Computed values

We ran r2SCAN+rVV10 on a bilayer of WSiGeN4 (N-Ge-N-W-N-Si-N from the bottom) on MoSi2N4 with its upper layer shifted 7/12 of the cell's long diagonal from AbBcBbA AbBcBbA stacking (sites lettered from the bottom, anions in capitals, strained to a common lattice, AbBcBbA BcCaCcB is at 1/3) (remark: not checked against measurements) and found that its relative stacking energy (reference: AbBcBbA BcCaCcB) is 11.03 meV per unit cell, its interlayer distance between facing atomic planes is 2.971 Å and its electrostatic potential of the top vacuum region relative to the bottom one is 493.2 mV.

When substitutional carbon on the oxygen site in A-lanthanum sesquioxide (spin magnetic moments of 1 and 2 μB in charge states +3 and +2, respectively, metastable in charge state +2) is calculated with HSE06 hybrid DFT (remark: one charge is never the lowest (negative U); a lower electronic state was found; such values missed their lab check), the Franck–Condon energy EFC in final charge state +3, from the ground-state geometry of initial charge state +2 is 1.15 eV, the electron–phonon coupling strength (Huang–Rhys factor) in charge state +3, from the geometry of charge state +2 is 50, the effective vibrational quantum ħΩ at charge +3 along the generalized coordinate Q between charge states +3 and +2 is 19 meV, the Franck–Condon energy EFC in final charge state +2, from the ground-state geometry of initial charge state +3 is 1.08 eV, the electron–phonon coupling strength (Huang–Rhys factor) in charge state +2, from the geometry of charge state +3 is 47 and the effective vibrational quantum ħΩ at charge +2 along the generalized coordinate Q between charge states +3 and +2 is 18 meV.

When a Si atom (bonded to 3 Si at 2.39 to 2.44 Å; 0.0 Å from the defect's centre; 0.2 Å into the Si from the Si/SiO2 interface at the channel's upper face) at a Si dangling bond (backed by three Si) (charge -1; 0.2 Å into the Si from the Si/SiO2 interface at the channel's upper face) in a stack of ZrO2/SiO2 on a (001)-oriented silicon substrate is calculated with r2SCAN ΔSCF on HSE06 geometries (remark: atoms' shifts narrowly missed their lab check; one small model of the interface; the frozen core made Si's shifts 12% too large in test molecules), the change in the same atom's Si 2p binding energy on introducing the defect is -1.46 eV.

We ran PBE0-D3(BJ)/SMD//B3LYP-D4 on HF2⁻-driven scission of the Ge–O bond of Ge(GeH3)2(OH)–OGeH3, a cluster model of native germanium oxide, in aqueous solution (1 M etchant, 3 more waters treated explicitly, associative channel) (remark: this method missed its lab check; no saddle was found, so a constrained structure stands in for it; in ωB97M-V/SMD it lies below a neighboring minimum, so is no barrier from that side) and found that its relative free energy of TS2 at 25 °C (Ge-O cleavage, separated reactants taken as zero) is 40.6 kJ mol⁻¹.

We ran LAK with a full core hole on r2SCAN geometries on an O atom (neighbours Ga at 1.83 Å (which has 4 O), Ga at 1.86 Å (4 O), Ga at 1.89 Å (4 O)) in amorphous GaZnO_x (Ga/Zn = 2/1) (pristine, quenched model 2, 1 eV broadening, energies calibrated against the measured ZnO peak) (remark: not checked against measurements; a learned potential made the glass) and found that its peak photoabsorption cross section in the single-peaked O K-edge spectrum is 1.36 Mb.

When the second transition state in the aqueous cleavage of the Si-O bond of Si(OH)2F-OSi(OH)3 (a cluster model of SiO2) by HF2⁻ (6 further explicit waters, etchant at 1 mol/L, associative path; at this point: Si-O breaks and H transfer) is calculated with B3LYP-D4/C-PCM, the d(Si–O) for the bond to the leaving group is 1.923 Å and the abs(ν_imag) is 534 cm⁻¹.

When the recoil ejection of N from the surface of rearranged form of amorphous Si3N4 with NH2 and NH (kick along the outward normal to the N atom, which has 3 N-Si bonds to the surface and lies 2.80 Å below the highest atom, 1.16 nm² cell at 0 K, one trajectory after a recoil of 11.79 eV) is calculated with r2SCAN molecular dynamics (remark: a learned potential made the glass), the potential energy change at 4.35 fs is 2.12 eV, the potential energy change at 9.57 fs is 6.20 eV, the potential energy change at 17.35 fs is 9.04 eV, the potential energy change at 27.85 fs is 9.58 eV, the potential energy change at 41.35 fs is 9.74 eV and the potential energy change at 57.85 fs is 9.75 eV.

When a defect pair of substitutional lanthanum on the hafnium site and substitutional yttrium on the hafnium site in o-hafnium(IV) oxide in Pca2_1 (q = -1, S = 1/2, approximately C1 symmetry) is calculated with r2SCAN on HSE06 geometries (remark: this charge is never the stable one; the electron may be partly the host's own), the sum of Hf atomic spin populations is -0.01 electrons, the sum of La atomic spin populations is 0.04 electrons, the sum of O atomic spin populations is 0.98 electrons and the sum of Y atomic spin populations is -0.01 electrons.

When SiH3CH3* → CH3* + SiH3* on C54-TiSi2(111) (Si-terminated) with 1.7 C6H6/nm² preadsorbed (surface cell area 1.82 nm²) is calculated with optB88-vdW//rev-vdW-DF2 (remark: the same calculation in rev-vdW-DF2 missed its lab check on clean surfaces' barriers), the reverse activation energy relative to the separately adsorbed products is 0.75 eV and the Ea,app (from the gas-phase reactant) is 0.38 eV.

We ran r2SCAN meta-GGA on a defect pair of substitutional tantalum on the hafnium site and hydrogen at an interstitial site in ordered Hf0.5Zr0.5O2 in Pc (polar o-phase, (001) planes stacked Hf/Zr/Hf/Zr, q = 0) (remark: such values missed their lab check, which had only other elements) and found that its Zr 3d EB(defective) − EB(pristine) in the initial-state picture for an atom 2.6 Å from the defect centre is 0.17 eV, its Zr 3d EB(defective) − EB(pristine) in the initial-state picture for an atom 2.9 Å from the defect centre is 0.04 eV, its Zr 3d EB(defective) − EB(pristine) in the initial-state picture for an atom 3.1 Å from the defect centre is 0.17 eV, its Hf 4f EB(defective) − EB(pristine) in the initial-state picture for an atom 3.7 Å from the defect centre is -0.17 eV and its Hf 4f EB(defective) − EB(pristine) in the initial-state picture for an atom 5.4 Å from the defect centre is 0.14 eV.

We ran r2SCAN ΔSCF on r2SCAN+rVV10 geometries on a Si atom (bonded to 4 F, and to O of the surface) of intact adsorbed SiF4 on surface-hydroxylated anatase TiO2(001) (4.7 OH_t/nm²) (adsorption density 0.78 nm⁻²) (remark: its lab check passed, but had no case like this; the real surface's full reconstruction is left out) and found that its Si 2p3/2 binding energy (referenced to the vacuum level of the adsorbate-free surface, calibrated to one measured line) is 109.36 eV.

When the reaction O-GaCl2* + H2O → O-GaCl(OH)* + HCl (co-reactant's ligand exchange; following O-H* + GaCl3 → O-GaCl2* + HCl; the grafted Ga is bonded to one O and one OH of the surface) on rutile SnO2(110), hydroxylated with 4.7 terminal OH/nm² and 4.7 bridging OH/nm² (1.29 nm² surface cell) is calculated with RPBE//r2SCAN+rVV10 (remark: not checked against measurements; sensitive to the slab's thickness), the adsorption energy before reaction (negative if bound) is -0.32 eV, the E(separated products) − E(separated reactants) is 0.41 eV, the energy of reaction from isolated reactants to isolated products, at the best site identified is 0.28 eV, the reaction energy from separated reactants to adsorbed products, before desorption is 0.50 eV and the energy of desorption of the gaseous product is -0.09 eV.

We ran r2SCAN with half a core hole on an O atom (neighbours Zn at 2.11 Å (which has 5 O), In at 2.14 Å (6 O), In at 2.16 Å (5 O), In at 2.23 Å (6 O)) in amorphous InZnO_x (In/Zn = 5/1) (pristine, quenched model 6, 1 eV broadening, energies calibrated against the measured ZnO peak) (remark: not checked against measurements; a learned potential made the glass) and found that its maximum cross-section σ_max of the 1st of 3 O K-edge absorption peaks is 1.22 Mb, its σ_abs at O K-edge peak 2 of 3 is 0.91 Mb and its O K-edge XANES intensity at the top of peak 3 of 3 (as a cross section) is 0.51 Mb.

When a defect pair of substitutional hafnium on the aluminum site and substitutional lithium on the aluminum site in aluminium nitride (charge 0, spin 1/2, about C1 symmetry, nucleus: Al with 4 N at 1.87 to 1.91 Å, 1.91 Å from the atom with the most spin) is calculated with PBEsol on HSE06 geometries (remark: the isotropic part lacks core polarization), the isotropic component of the aluminum-27 hyperfine interaction is -18.9 MHz and the ²⁷Al dipolar hyperfine coupling b (A∥ = a_iso + 2b) is 0.90 MHz.

We ran r2SCAN meta-GGA on La migration by the vacancy mechanism in CuAl2 in I4/mcm (on Al's site, paired with a vacancy of Al) (remark: not checked against measurements) and found that its solute–vacancy binding enthalpy at 0 K (positive when the pair is bound) is 1.71 eV.

We ran G0W0@ωB97X-D3(BJ)//ωB97X-D3(BJ) on gaseous As(SMe)3 (name: tris(methanethiolato)arsine) (remark: not checked against measurements) and found that its vertical ionization energy from occupied level 13 (counted from the HOMO, degenerate levels as one) is 20.1 eV, its vertical ionization energy from occupied level 14 (counted from the HOMO, degenerate levels as one) is 21.8 eV, its vertical ionization energy from occupied level 15 (counted from the HOMO, degenerate levels as one) is 24.1 eV and its vertical ionization energy from occupied level 16 (counted from the HOMO, degenerate levels as one) is 24.7 eV.